Computed values

r2SCAN with a full core hole gives an O atom (neighbours Ga at 1.83 Å (which has 4 O), Zn at 1.96 Å (4 O), In at 2.13 Å (6 O)) in amorphous InGaZnO4 (cooled at 270 K/ps) (defect-free, quenched sample 1, 1 eV broadening, energy scale calibrated to ZnO's measured peak) (remark: such values missed their lab check; a learned potential made the glass) an onset of the O K-edge absorption (where the cross-section reaches 0.25 Mb) of 532.20 eV, a centroid of the O K-edge absorption (over 528 to 548 eV) of 538.28 eV, a peak energy of the O K-edge absorption (1st of 3 peaks) of 534.1 eV, a peak energy of the O K-edge absorption (2nd of 3 peaks) of 536.8 eV and a peak energy of the O K-edge absorption (3rd of 3 peaks) of 538.4 eV.
r2SCAN with half a core hole predicts that an O atom (neighbours Ga at 1.91 Å (which has 4 O), Zn at 1.93 Å (4 O), Zn at 2.01 Å (4 O), Zn at 2.11 Å (4 O)) in amorphous InGaZnO_x (In/Ga/Zn molar ratio 1/3/6) (defect-free, quenched sample 4, 1 eV broadening, energy scale calibrated to ZnO's measured peak) (remark: such values missed their lab check; a learned potential made the glass) has an onset of the O K-edge absorption (where the cross-section reaches 0.25 Mb) of 532.37 eV, a centroid of the O K-edge absorption (over 528 to 548 eV) of 539.20 eV, a peak energy of the O K-edge absorption (1st of 2 peaks) of 534.6 eV and a peak energy of the O K-edge absorption (2nd of 2 peaks) of 538.9 eV.
r2SCAN with a full core hole predicts that an O atom (neighbours In at 2.07 Å (which has 5 O), In at 2.11 Å (5 O), In at 2.14 Å (6 O)) in In$_{2}$O$_{3}$ (amorphous) (defect-free, quenched sample 3, 1 eV broadening, energy scale calibrated to ZnO's measured peak) (remark: such values missed their lab check; a learned potential made the glass) has an onset of the O K-edge absorption (where the cross-section reaches 0.25 Mb) of 531.33 eV, a centroid of the O K-edge absorption (over 528 to 548 eV) of 538.38 eV, a peak energy of the O K-edge absorption (1st of 3 peaks) of 533.2 eV, a peak energy of the O K-edge absorption (2nd of 3 peaks) of 535.6 eV and a peak energy of the O K-edge absorption (3rd of 3 peaks) of 540.0 eV.
LAK with a full core hole on r2SCAN geometries gives an O atom (neighbours Zn at 1.98 Å (which has 4 O), In at 2.11 Å (5 O), Zn at 2.12 Å (5 O), In at 2.27 Å (6 O)) in amorphous InGaZnO_x (In/Ga/Zn molar ratio 2/2/1) (defect-free, quenched sample 4, 1 eV broadening, energy scale calibrated to ZnO's measured peak) (remark: such values missed their lab check; a learned potential made the glass) an onset of the O K-edge absorption (where the cross-section reaches 0.25 Mb) of 531.31 eV, a centroid of the O K-edge absorption (over 528 to 548 eV) of 538.59 eV, a peak energy of the O K-edge absorption (1st of 3 peaks) of 534.1 eV, a peak energy of the O K-edge absorption (2nd of 3 peaks) of 537.6 eV and a peak energy of the O K-edge absorption (3rd of 3 peaks) of 542.9 eV.
r2SCAN with half a core hole predicts that the mean spectrum of 8 random O atoms in amorphous InGaZnO_x (In/Ga/Zn molar ratio 10/1/1) (defect-free, quenched sample 3, 1 eV broadening, energy scale calibrated to ZnO's measured peak) (remark: such values missed their lab check; a learned potential made the glass) has an onset of the O K-edge absorption (where the cross-section reaches 0.25 Mb) of 531.36 eV, a centroid of the O K-edge absorption (over 528 to 548 eV) of 538.56 eV, a peak energy of the O K-edge absorption (1st of 3 peaks) of 533.4 eV, a peak energy of the O K-edge absorption (2nd of 3 peaks) of 535.8 eV and a peak energy of the O K-edge absorption (3rd of 3 peaks) of 538.6 eV.
LAK with a full core hole on r2SCAN geometries predicts that a random O atom in amorphous In-Ga-Zn oxide (In:Ga:Zn = 5:1:3) (defect-free) (remark: such values missed their lab check; a learned potential made the glass) has an onset of the O K-edge absorption (where the cross-section reaches 0.25 Mb, with 1 eV broadening, calibrated to ZnO's measured peak, mean over 32 sites) of 531.70 eV, an onset of the O K-edge absorption (where the cross-section reaches 0.25 Mb, with 1 eV broadening, calibrated to ZnO's measured peak, lowest of 32 sites) of 530.94 eV, an onset of the O K-edge absorption (where the cross-section reaches 0.25 Mb, with 1 eV broadening, calibrated to ZnO's measured peak, highest of 32 sites) of 533.01 eV, a scatter (1σ) of the onset of the O K-edge absorption (over 32 sites) of 0.46 eV, an onset of the O K-edge absorption (where the cross-section reaches 0.25 Mb, with 1 eV broadening, calibrated to ZnO's measured peak, mean over the 3 sites where it's bonded to 2 In and 1 Ga) of 531.94 eV and an onset of the O K-edge absorption (where the cross-section reaches 0.25 Mb, with 1 eV broadening, calibrated to ZnO's measured peak, mean over the 3 sites where it's bonded to 2 In, 1 Ga and 1 Zn) of 532.15 eV.
r2SCAN with a full core hole predicts that an O atom (neighbours Zn at 1.89 Å (which has 4 O), Zn at 2.02 Å (4 O), In at 2.10 Å (6 O), Zn at 2.14 Å (4 O)) in indium zinc oxide (amorphous, 1 In per 3 Zn) (defect-free, quenched sample 1, 1 eV broadening, energy scale calibrated to ZnO's measured peak) (remark: such values missed their lab check; a learned potential made the glass) has an onset of the O K-edge absorption (where the cross-section reaches 0.25 Mb) of 532.14 eV, a centroid of the O K-edge absorption (over 528 to 548 eV) of 538.58 eV, a peak energy of the O K-edge absorption (1st of 3 peaks) of 534.0 eV, a peak energy of the O K-edge absorption (2nd of 3 peaks) of 537.8 eV and a peak energy of the O K-edge absorption (3rd of 3 peaks) of 546.5 eV.
r2SCAN with half a core hole predicts that an O atom (of a hydroxyl; neighbours Zn at 2.02 Å (which has 4 O), In at 2.13 Å (5 O), In at 2.38 Å (5 O); H at 0.970 Å; 0.97 Å from the defect) at interstitial H (charge +1; as a hydroxyl; nearest metals Zn at 2.5 Å, In at 2.5 Å, Zn at 2.7 Å, In at 2.8 Å and Ga at 3.5 Å) in amorphous InGaZnO_x (In/Ga/Zn molar ratio 3/1/2) (1 eV broadening, energy scale calibrated to ZnO's measured peak) (remark: such values missed their lab check; a learned potential made the glass; includes a lasting rearrangement of the glass) has an onset of the O K-edge absorption (where the cross-section reaches 0.25 Mb) of 533.82 eV, a centroid of the O K-edge absorption (over 528 to 548 eV) of 540.16 eV, a peak energy of the O K-edge absorption (1st of 3 peaks) of 536.3 eV, a peak energy of the O K-edge absorption (2nd of 3 peaks) of 543.5 eV and a peak energy of the O K-edge absorption (3rd of 3 peaks) of 547.0 eV.
r2SCAN with half a core hole gives an O atom (neighbours Ga at 1.84 Å (which has 4 O), Ga at 1.84 Å (4 O), In at 2.20 Å (6 O)) in amorphous InGaZnO_x (In/Ga/Zn molar ratio 4/2/3) (defect-free, quenched sample 3, 1 eV broadening, energy scale calibrated to ZnO's measured peak) (remark: such values missed their lab check; a learned potential made the glass) an onset of the O K-edge absorption (where the cross-section reaches 0.25 Mb) of 532.83 eV, a centroid of the O K-edge absorption (over 528 to 548 eV) of 538.87 eV, a peak energy of the O K-edge absorption (1st of 3 peaks) of 535.6 eV, a peak energy of the O K-edge absorption (2nd of 3 peaks) of 537.6 eV and a peak energy of the O K-edge absorption (3rd of 3 peaks) of 545.3 eV.
r2SCAN with half a core hole gives an O atom (neighbours Ga at 1.85 Å (which has 4 O), Ga at 1.92 Å (5 O), Zn at 1.99 Å (4 O)) in amorphous InGaZnO_x (In/Ga/Zn molar ratio 2/1/2) (defect-free, quenched sample 3, 1 eV broadening, energy scale calibrated to ZnO's measured peak) (remark: such values missed their lab check; a learned potential made the glass) an onset of the O K-edge absorption (where the cross-section reaches 0.25 Mb) of 532.14 eV, a centroid of the O K-edge absorption (over 528 to 548 eV) of 539.14 eV, a peak energy of the O K-edge absorption (1st of 4 peaks) of 534.6 eV, a peak energy of the O K-edge absorption (2nd of 4 peaks) of 536.4 eV, a peak energy of the O K-edge absorption (3rd of 4 peaks) of 541.1 eV and a peak energy of the O K-edge absorption (4th of 4 peaks) of 544.9 eV.
LAK with a full core hole on r2SCAN geometries gives an O atom (of a hydroxyl; neighbours Zn at 2.04 Å (which has 4 O), In at 2.13 Å (5 O), Zn at 2.36 Å (5 O); H at 0.971 Å; 0.97 Å from the defect) at interstitial H (charge +1; as a hydroxyl; nearest metals Zn at 2.4 Å, Zn at 2.5 Å, In at 2.6 Å, Zn at 2.7 Å and Zn at 3.0 Å) in amorphous In-Ga-Zn oxide (In:Ga:Zn = 1:3:2) (1 eV broadening, energy scale calibrated to ZnO's measured peak) (remark: such values missed their lab check; a learned potential made the glass) an onset of the O K-edge absorption (where the cross-section reaches 0.25 Mb) of 533.30 eV, a centroid of the O K-edge absorption (over 528 to 548 eV) of 539.06 eV, a peak energy of the O K-edge absorption (1st of 2 peaks) of 535.7 eV and a peak energy of the O K-edge absorption (2nd of 2 peaks) of 546.9 eV.
r2SCAN with a full core hole predicts that an O atom (neighbours Zn at 1.95 Å (which has 5 O), Zn at 2.02 Å (4 O), Zn at 2.05 Å (4 O), In at 2.09 Å (5 O)) in amorphous InGaZnO_x (In/Ga/Zn molar ratio 1/1/4) (defect-free, quenched sample 3, 1 eV broadening, energy scale calibrated to ZnO's measured peak) (remark: such values missed their lab check; a learned potential made the glass) has an onset of the O K-edge absorption (where the cross-section reaches 0.25 Mb) of 531.91 eV, a centroid of the O K-edge absorption (over 528 to 548 eV) of 538.61 eV, a peak energy of the O K-edge absorption (1st of 3 peaks) of 535.2 eV, a peak energy of the O K-edge absorption (2nd of 3 peaks) of 542.0 eV and a peak energy of the O K-edge absorption (3rd of 3 peaks) of 544.8 eV.
r2SCAN with a full core hole gives an O atom (neighbours Ga at 1.83 Å (which has 4 O), In at 2.15 Å (6 O), In at 2.17 Å (6 O)) in indium gallium oxide (amorphous, 1 In per 1 Ga) (defect-free, quenched sample 3, 1 eV broadening, energy scale calibrated to ZnO's measured peak) (remark: such values missed their lab check; a learned potential made the glass) an onset of the O K-edge absorption (where the cross-section reaches 0.25 Mb) of 531.93 eV, a centroid of the O K-edge absorption (over 528 to 548 eV) of 538.04 eV, a peak energy of the O K-edge absorption (1st of 2 peaks) of 534.1 eV and a peak energy of the O K-edge absorption (2nd of 2 peaks) of 540.5 eV.
LAK with a full core hole on r2SCAN geometries gives an O atom (neighbours Zn at 1.96 Å (which has 4 O), In at 2.02 Å (5 O), In at 2.12 Å (6 O)) in amorphous In-Ga-Zn oxide (In:Ga:Zn = 4:1:1) (defect-free, quenched sample 2, 1 eV broadening, energy scale calibrated to ZnO's measured peak) (remark: such values missed their lab check; a learned potential made the glass) an onset of the O K-edge absorption (where the cross-section reaches 0.25 Mb) of 531.18 eV, a centroid of the O K-edge absorption (over 528 to 548 eV) of 538.35 eV, a peak energy of the O K-edge absorption (1st of 3 peaks) of 532.8 eV, a peak energy of the O K-edge absorption (2nd of 3 peaks) of 538.7 eV and a peak energy of the O K-edge absorption (3rd of 3 peaks) of 541.0 eV.
r2SCAN with a full core hole gives an O atom (neighbours Zn at 1.97 Å (which has 4 O), Zn at 1.97 Å (4 O), In at 2.09 Å (5 O), In at 2.15 Å (5 O)) in amorphous In-Ga-Zn oxide (In:Ga:Zn = 5:1:6) (defect-free, quenched sample 2, 1 eV broadening, energy scale calibrated to ZnO's measured peak) (remark: such values missed their lab check; a learned potential made the glass) an onset of the O K-edge absorption (where the cross-section reaches 0.25 Mb) of 532.25 eV, a centroid of the O K-edge absorption (over 528 to 548 eV) of 538.40 eV, a peak energy of the O K-edge absorption (1st of 4 peaks) of 533.5 eV, a peak energy of the O K-edge absorption (2nd of 4 peaks) of 535.0 eV, a peak energy of the O K-edge absorption (3rd of 4 peaks) of 537.5 eV and a peak energy of the O K-edge absorption (4th of 4 peaks) of 546.7 eV.
r2SCAN with half a core hole predicts that an O atom (neighbours In at 2.09 Å (which has 5 O), In at 2.15 Å (6 O), Ga at 2.16 Å (5 O), In at 2.38 Å (6 O)) in indium gallium oxide (amorphous, 3 In per 1 Ga) (defect-free, quenched sample 4, 1 eV broadening, energy scale calibrated to ZnO's measured peak) (remark: such values missed their lab check; a learned potential made the glass) has an onset of the O K-edge absorption (where the cross-section reaches 0.25 Mb) of 531.31 eV, a centroid of the O K-edge absorption (over 528 to 548 eV) of 538.32 eV, a peak energy of the O K-edge absorption (1st of 2 peaks) of 533.2 eV and a peak energy of the O K-edge absorption (2nd of 2 peaks) of 538.5 eV.
r2SCAN with a full core hole predicts that an O atom (neighbours Ga at 1.88 Å (which has 5 O), Ga at 1.89 Å (5 O), Ga at 1.91 Å (5 O)) in Ga$_{2}$O$_{3}$ (amorphous) (defect-free, quenched sample 4, 1 eV broadening, energy scale calibrated to ZnO's measured peak) (remark: such values missed their lab check; a learned potential made the glass) has an onset of the O K-edge absorption (where the cross-section reaches 0.25 Mb) of 533.18 eV, a centroid of the O K-edge absorption (over 528 to 548 eV) of 538.76 eV, a peak energy of the O K-edge absorption (1st of 2 peaks) of 534.7 eV and a peak energy of the O K-edge absorption (2nd of 2 peaks) of 538.5 eV.